Calculated properties

W on In's site with added H near the interface of amorphous Al2O3 on bixbyite In2O3(001), 3.7 Å into the bixbyite In2O3 from interface 1 by HSE06 (remark: one site in one model; one charge is only metastable; the passivant doesn't stay bonded at the defect; this method missed its lab check) => ε(+3/+2) relative to the valence band maximum of bixbyite In2O3 2.85 eV, ε(+2/+1) relative to the valence band maximum of bixbyite In2O3 3.30 eV